crystal	system	theory	remark	energy of molecular adsorption, with negative values meaning bound [eV]
a-Si3N4 surface at coverages of 4.3 nm⁻² for F and 4.3 nm⁻² for NH	(cyclopentadienyl)tris(dimethylamido)hafnium adsorbed, 1.16 nm² periodic slab model	HSE06-D3(BJ)//r²SCAN+rVV10	not checked against measurements; one patch of a glass that a learned potential made; the adsorbed molecule has a nearly broken bond; the slab has a lower form	-1.22
a-SiO2 with a surface OH coverage of 4.1 per nm²	MoO2Cl2 adsorbed on a full inhibitor layer of butyl(dimethylamino)dimethylsilane (bound by SiMe2(nBu)(NMe2) + H* → SiC6H15* + C2H7N; 2.1 per nm²), 1.45 nm² periodic slab model	r²SCAN+rVV10	not checked against measurements; one patch of a glass that a learned potential made; the slab has a lower form	-0.53
pristine Ru(0001)	tricarbonyl(trimethylenemethane)ruthenium adsorbed on a full inhibitor layer of trichloro(propyl)silane (bound by Si(nPr)Cl3 → SiC3H7Cl* + 2 Cl*; 1.3 per nm²), less one molecule per cell,, 1.57 nm² periodic slab model	r²SCAN+rVV10	not checked against measurements	-3.81